Calculated properties

Q: What does PBEsol give for ordered NbAs0.75P0.25 in C2, monoclinic?
A: The average bond length from P to its 6 closest atoms is 2.564 angstrom and the average bond length from As to its 6 closest atoms is 2.594 angstrom.